Calculated properties

Zr2VRu3Si3 in Amm2, no. 38
functional: DFT-PBEsol
net moment: 0.1 μB per atom

ScInN2 in R-3m, no. 166, -0.8% biaxial strain in the (0001) plane
functional: DFT-PBEsol
calculated smallest direct gap: 2.623 eV